According to harmonic transition-state theory on optB88-vdW//rev-vdW-DF2, the reaction Ti(CH3)Cl3* → TiCl3* + CH3* on Al-terminated γ-TiAl(110) precovered with 6.6 C2H5 per nm² (1.37 nm² surface supercell) (remark: the same calculation in rev-vdW-DF2 missed its lab check on clean surfaces' barriers; the surface itself rearranges; an adsorbed state may be short-lived; the barrier may be far too high, as the path may not begin at the reactant's lowest pose; the layer rearranges into a higher form than its reference, and a lower one may exist; may include a further rebuilding of the surface; may be too fast, as any rise to the separated fragments isn't counted) has a log10(k$_1$/s⁻¹), forward step, T = 200 °C of -25.1, a log10(k$_1$/s⁻¹), forward step, T = 300 °C of -19.1 and a log10(k$_1$/s⁻¹), forward step, T = 400 °C of -14.9.
At the harmonic transition-state theory on r2SCAN+rVV10//rev-vdW-DF2 level, the dissociation of SiClN(CH$_3$)$_2$* into SiN(CH$_3$)$_2$* and Cl* on the Si-terminated HfSi(210) surface (lattice parameters b < c < a) (remark: the same calculation in rev-vdW-DF2 missed its lab check on barriers) shows a log10(k$_1$/s⁻¹), forward step, T = 200 °C of 10.7, a log10(k$_1$/s⁻¹), forward step, T = 300 °C of 11.1, a log10(k$_1$/s⁻¹), forward step, T = 400 °C of 11.4 and a log10 of the backward rate constant in site⁻¹ s⁻¹ at 300 °C and unit coverages of 8.5.
At the harmonic transition-state theory on r2SCAN+rVV10//rev-vdW-DF2 level, the surface step Ir(acac)3* → Ir(CH$_3$C(O)CC(CH$_3$)O)(acac)2* + H* on a slab of Ir(211) carrying 5.5 preadsorbed O atoms per nm² (1.82 nm² cell, acac: acetylacetonate) (remark: the same calculation in rev-vdW-DF2 missed its lab check on clean surfaces' barriers; the layer rearranges into a higher form than its reference, and a lower one may exist; the search may have missed a lower arrangement of the layer; may be too fast, as any rise to the separated fragments isn't counted) shows a log10(k$_1$/s⁻¹), forward step, T = 200 °C of 1.9, a log10(k$_1$/s⁻¹), forward step, T = 300 °C of 3.9 and a log10(k$_1$/s⁻¹), forward step, T = 400 °C of 5.3.
At the harmonic transition-state theory on optB88-vdW//rev-vdW-DF2 level, the reaction Al(CH3CH(CH2)CH3)3* → Al(CH3CH(CH2)CH3)2* + CH3CH(CH2)CH3* on Al/Sc-terminated Al3Sc(111) precovered with 2.5 CH3CH(CH2)CH3 per nm² (2.03 nm² surface supercell) (remark: the same calculation in rev-vdW-DF2 missed its lab check on clean surfaces' barriers; may be too fast, as any rise to the separated fragments isn't counted) shows a log10(k$_1$/s⁻¹), forward step, T = 200 °C of 7.2, a log10(k$_1$/s⁻¹), forward step, T = 300 °C of 7.9 and a log10(k$_1$/s⁻¹), forward step, T = 400 °C of 8.4.
At the harmonic transition-state theory on rev-vdW-DF2 level, the reaction MoOBr* → MoO* + Br* on Si-terminated Mo5Si3(110) (remark: this method missed its lab check on barriers; the barrier may be too low, as DFT didn't follow the whole path) shows a log10(k$_1$/s⁻¹), forward step, T = 200 °C of 0.5, a log10(k$_1$/s⁻¹), forward step, T = 300 °C of 2.8, a log10(k$_1$/s⁻¹), forward step, T = 400 °C of 4.3 and a log10 of the backward rate constant in site⁻¹ s⁻¹ at 300 °C and unit coverages of 3.9.
According to harmonic transition-state theory on r2SCAN+rVV10//rev-vdW-DF2, the reaction Hf(HN(CH3)2)(N(CH3)2)2N* → Hf(N(CH3)2)2N* + HN(CH3)2* on Hf/N-terminated HfN(100) (remark: the same calculation in rev-vdW-DF2 missed its lab check on barriers; no saddle, and the path may rise further) has a log10(k$_1$/s⁻¹), forward step, T = 200 °C of 2.8, a log10(k$_1$/s⁻¹), forward step, T = 300 °C of 4.9, a log10(k$_1$/s⁻¹), forward step, T = 400 °C of 6.3 and a log10 of the backward rate constant in site⁻¹ s⁻¹ at 300 °C and unit coverages of 5.7.
According to harmonic transition-state theory on optB88-vdW//rev-vdW-DF2, the reaction ZrCl* → Zr* + Cl* on Al-terminated D023-ZrAl$_3$(110) (remark: the same calculation in rev-vdW-DF2 missed its lab check on barriers) has a log10(k$_1$/s⁻¹), forward step, T = 200 °C of -0.9, a log10(k$_1$/s⁻¹), forward step, T = 300 °C of 1.4, a log10(k$_1$/s⁻¹), forward step, T = 400 °C of 3.0 and a log10 of the backward rate constant in site⁻¹ s⁻¹ at 300 °C and unit coverages of 8.9.
According to harmonic transition-state theory on r2SCAN+rVV10//rev-vdW-DF2, H abstraction from H$_2$O* forming OH* and H* on Ru(10$\bar{1}$5) functionalized with 1.8 acac per nm² (1.69 nm² cell, acac: acetylacetonate) (remark: the same calculation in rev-vdW-DF2 missed its lab check on clean surfaces' barriers) has a log10(k$_1$/s⁻¹), forward step, T = 200 °C of 3.0, a log10(k$_1$/s⁻¹), forward step, T = 300 °C of 4.8 and a log10 of the backward rate constant in site⁻¹ s⁻¹ at 300 °C and unit coverages of -1.2.
According to harmonic transition-state theory on r2SCAN+rVV10//rev-vdW-DF2, H abstraction from CH$_3$OH* forming CH$_2$OH* and H* on Rh(111) functionalized with 1.9 acac per nm² (1.57 nm² cell, acac: acetylacetonate) (remark: the same calculation in rev-vdW-DF2 missed its lab check on clean surfaces' barriers; the barrier may be too high, as the path starts above the reactants' lowest state; the slab's lower magnetic state isn't used) has a log10(k$_1$/s⁻¹), forward step, T = 200 °C of 5.6, a log10(k$_1$/s⁻¹), forward step, T = 300 °C of 6.9, a log10(k$_1$/s⁻¹), forward step, T = 400 °C of 7.8 and a log10 of the backward rate constant in site⁻¹ s⁻¹ at 300 °C and unit coverages of 7.8.
At the harmonic transition-state theory on r2SCAN+rVV10//rev-vdW-DF2 level, the reaction MoI$_2$* + H* → MoI* + HI* on Mo/Si-terminated tetragonal MoSi$_2$(110) (remark: the same calculation in rev-vdW-DF2 missed its lab check on barriers; a lower path, on which other bonds change too, may exist) shows a lg(k$_f$/s⁻¹) at 200 °C, site-normalised, unit coverages of -9.2, a lg(k$_f$/s⁻¹) at 300 °C, site-normalised, unit coverages of -5.4, a lg(k$_f$/s⁻¹) at 400 °C, site-normalised, unit coverages of -2.6 and a log10 of the backward rate constant in site⁻¹ s⁻¹ at 300 °C and unit coverages of 11.8.
According to harmonic transition-state theory on RPBE//rev-vdW-DF2, the reaction Ti(CH3CH(CH3)O)* → Ti(CH3C(CH3)O)* + H* on Si/Ti-terminated Ti5Si3(0001) (remark: the program warned about an electronic state) has a log10(k$_1$/s⁻¹), forward step, T = 200 °C of 7.8, a log10(k$_1$/s⁻¹), forward step, T = 300 °C of 8.7, a log10(k$_1$/s⁻¹), forward step, T = 400 °C of 9.3 and a log10 of the backward rate constant in site⁻¹ s⁻¹ at 300 °C and unit coverages of 3.8.
At the harmonic transition-state theory on optB88-vdW//rev-vdW-DF2 level, the reaction Co(acac)2* → Co(CH3C(O)CC(CH3)O)(acac)* + H* on Co/Si-terminated CoSi2(110) (acac: acetylacetonate) (remark: the same calculation in rev-vdW-DF2 missed its lab check on barriers) shows a log10(k$_1$/s⁻¹), forward step, T = 200 °C of 1.8, a log10(k$_1$/s⁻¹), forward step, T = 300 °C of 3.9, a log10(k$_1$/s⁻¹), forward step, T = 400 °C of 5.5, a log10 of the backward rate constant in site⁻¹ s⁻¹ at 300 °C and unit coverages of 8.3 and a log10 γ at 300 °C, γ = reaction probability per gas-surface collision of 0.0.
At the harmonic transition-state theory on optB88-vdW//rev-vdW-DF2 level, the reaction SiH2I2* → SiHI2* + H* on Co/Si-terminated CoSi(100) precovered with 13.7 Si per nm² (1.17 nm² cell) (remark: the same calculation in rev-vdW-DF2 missed its lab check on clean surfaces' barriers) shows a log10(k$_1$/s⁻¹), forward step, T = 200 °C of 8.9, a log10(k$_1$/s⁻¹), forward step, T = 300 °C of 9.5, a log10(k$_1$/s⁻¹), forward step, T = 400 °C of 10.0, a log10 of the backward rate constant in site⁻¹ s⁻¹ at 300 °C and unit coverages of 0.6 and a log10 γ at 300 °C, γ = reaction probability per gas-surface collision of -1.4.
At the harmonic transition-state theory on optB88-vdW//rev-vdW-DF2 level, I elimination from adsorbed TaI$_5$ to adsorbed TaI$_4$ on Al-terminated Al$_3$Ta(110) already carrying 5.7 I/nm² (1.4 nm² surface supercell) (remark: the same calculation in rev-vdW-DF2 missed its lab check on clean surfaces' barriers; the layer rearranges into a higher form than its reference, and a lower one may exist; no saddle was found on the path; may be too fast, as any rise to the separated fragments isn't counted) shows a log10(k$_1$/s⁻¹), forward step, T = 200 °C of 7.3, a log10(k$_1$/s⁻¹), forward step, T = 300 °C of 8.5 and a log10(k$_1$/s⁻¹), forward step, T = 400 °C of 9.3.
At the harmonic transition-state theory on optB88-vdW//rev-vdW-DF2 level, Al(C$_2$H$_5$)$_2$Cl* → Al(C$_2$H$_5$)$_2$* + Cl* on θ-CuAl$_2$(101) (Al/Cu-terminated) (remark: the same calculation in rev-vdW-DF2 missed its lab check on barriers) shows a log10(k$_1$/s⁻¹), forward step, T = 200 °C of 11.3, a log10(k$_1$/s⁻¹), forward step, T = 300 °C of 11.5, a log10(k$_1$/s⁻¹), forward step, T = 400 °C of 11.7, a log10 of the backward rate constant in site⁻¹ s⁻¹ at 300 °C and unit coverages of 12.5 and a log10 γ at 300 °C, γ = reaction probability per gas-surface collision of 0.0.
At the harmonic transition-state theory on RPBE//rev-vdW-DF2 level, the reaction SiHCl3* → SiHCl2* + Cl* on Ni/Si-terminated NiSi(111) precovered with 6.9 Cl per nm² (1.16 nm² cell) (remark: the layer rearranges into a higher form than its reference, and a lower one may exist; the reactant is unbound in this method, so this means little) shows a log10(k$_1$/s⁻¹), forward step, T = 200 °C of -18.6, a log10(k$_1$/s⁻¹), forward step, T = 300 °C of -13.4 and a log10(k$_1$/s⁻¹), forward step, T = 400 °C of -9.7.